1. Cs2KIn3F12 in R-3m: r2SCAN electron effective mass in the ab plane 0.58 mₑ, electron effective mass along c 0.71 mₑ
2. Mg2AgIn in I4/mmm: r2SCAN hyperbolic window width 0.00 eV, mean ε2 over 800–2500 nm (interband only, no Drude term) 47
3. CsK2Mg2F7 in I4/mmm: r2SCAN in-plane (ab) hole effective mass 1.6 mₑ
4. CaCuZnGe2 in I-4m2: r2SCAN bare Drude plasma energy 4.88 eV, minimum unscreened plasma energy over polarizations 4.21 eV, lowest plasmon energy 14.68 eV, solar energy absorption of an opaque layer 49 %, visible light transmittance of a 10 nm film 31 %, hyperbolic window width 0.20 eV
5. C20H19N in P-1: r2SCAN+rVV10 V/N 9 Å3/atom
6. Rb2UBr2Cl4 in C2/m: r2SCAN+U effective mass of holes at 5° to the a-axis 12 mₑ, hole effective mass along [010] 22 mₑ, hole effective mass at 5° from the normal to the ab plane 46 mₑ
7. Ni2RhTe4 in P-1: r2SCAN calculated energy gap including spin-orbit interaction 0.00 eV
8. Ni8Bi8SI in P4: r2SCAN number of electrons in occupied 5p states per I atom 5.5, centre of gravity of the occupied I 5p states with respect to the Fermi energy -1.53 eV
9. MnRhIr3 in Cm: r2SCAN (remark: metallic, and in good metals electrons carry most of the heat) Pugh's ductility index (B/G) 1.63, P-wave velocity V_P 5.39 km s⁻¹, transverse speed of sound 3.13 km s⁻¹, mean sound velocity v_m 3.47 km s⁻¹, Debye temperature T_D 429 K, minimal lattice thermal conductivity (k_min) 1.1 W/m-K
10. TiNbCo2 in P4/mmm: r2SCAN 3d-projected local density of states at the Fermi level per eV per titanium atom 0.82, 4d-projected local density of states at the Fermi level per eV per niobium atom 0.95, 3d-projected local density of states at the Fermi level per eV per cobalt atom 0.27
11. RbWCl6 in C2/c: r2SCAN+U+rVV10 electron mass parallel to the a-axis 2.0 mₑ, electron effective mass along [010] 4.8 mₑ
12. ordered K0.5Na0.5AsO3 in C2/c: HSE06 calculated band gap 5.0 eV